Crystal, Symmetry, Case, Functional, Remark, Result
MoOF₄ adsorbed on F-precovered Mo(110) with 10.7 F atoms per nm², -, simulation cell of 1.12 nm² in the surface plane, RPBE//rev-vdW-DF2, "the same calculation in rev-vdW-DF2 missed its lab check on clean surfaces; the layer rearranges into a higher form than its reference, and a lower one may exist; an adsorbed state may be short-lived; the layer has a lower arrangement that the search missed", adsorption energy (negative if bound) -0.54 eV
HfZrO₄ (hafnium zirconium oxide), Pc, "Cr incorporated on the Hf sublattice (CrHf), polar orthorhombic phase, Hf and Zr in alternate (001) planes, charge 0, spin 1, about C1 symmetry, nucleus: Zr with 7 O at 2.04 to 2.33 Å, 3.34 Å from the atom with the most spin", PBEsol on HSE06 geometries, -, net spin on the atom (in its Voronoi cell) 0.006 electrons
"α-cristobalite SiO2(101) with 4.9 F per nm², then modified (added HF: 3.7 per nm²)", -, "recoil ejection of OSiF2(OH) from the surface, kick along the outward normal to the group OSiF2(OH) as a whole, which has 1 O-Si bond to the surface and whose O lies 2.60 Å below the highest atom, 1.63 nm² cell at 0 K, one trajectory after a recoil of 12.48 eV", r2SCAN molecular dynamics, -, magnetic moment within the OSiF2(OH)'s atomic spheres (at 152.47 fs) 0.19 μB; magnetic moment within the OSiF2(OH)'s atomic spheres (at 195.97 fs) 0.19 μB; magnetic moment within the OSiF2(OH)'s atomic spheres (at 248.18 fs) 0.59 μB
cubic diamond (C), -, "complex formed by the vacancy and Sb on a lattice site (VC–SbC), at the lowest point of the migration energy curve", PBEsol, depends on the cell's size; the same calculation in r2SCAN missed its lab check, "relaxation volume (charge -1, Fermi level at the valence band top) 10.6 Å³; relaxation volume (charge -1, Fermi level at the conduction band bottom) 9.8 Å³"
shorted capacitor of wurtzite Al0.67Sc0.33N (0001) on Pt(111) and under Ti(0001), -, "8 cation planes thick, ordered alloy with zigzag chains of the rarer cation, fcc Pt and hcp Ti strained to fit the film, single domain, polarized away from the top interface, planes counted from the interface that the polarization points away from", r2SCAN+rVV10, not checked against measurements; an electrode reconstructed; an interface reacted, density of states at the Fermi level in cation plane 1 0.097 per eV per cation; density of states at the Fermi level in cation plane 2 0.0076 per eV per cation; density of states at the Fermi level in cation plane 3 0.00070 per eV per cation; density of states at the Fermi level in cation plane 4 0.00013 per eV per cation; density of states at the Fermi level in cation plane 5 0.00026 per eV per cation; density of states at the Fermi level in cation plane 6 0.00067 per eV per cation
RhAl intermetallic, Pm3̄m, Pd incorporated on the Rh sublattice (PdRh), r²SCAN, not checked against measurements, solution energy (against bulk Pd and bulk Rh) 0.87 eV
"initially bare TiN(100), then modified (N replaced by 2 O: 5.6 per nm²)", -, "recoil ejection of O from the surface, kick along the outward normal to the O atom, which has 4 O-Ti bonds to the surface and lies 2.09 Å below the highest atom, 0.71 nm² cell at 0 K", r2SCAN molecular dynamics, not checked against measurements, threshold recoil energy 10.6 eV; ratio of the threshold recoil energy to the frozen-atom removal energy 1.23
"TaN(100) (cubic, clean, distorted)", -, "N atom (bonded to Ta of the surface) of adsorbed atomic N, coverage 0.65 × 10¹⁴ cm⁻²", PBEsol ΔSCF on r2SCAN+rVV10 geometries, "not checked against measurements; the thin slab distorts; the surface is metastable, as it has a lower form; the slab is probably too thin, so it may be 0.4 eV off; a bond of the surface opens", "core-level N 1s binding-energy shift (relative to N bonded to 3 H in gaseous NH3, after adding the adsorbate-free surface's work function) -7.01 eV"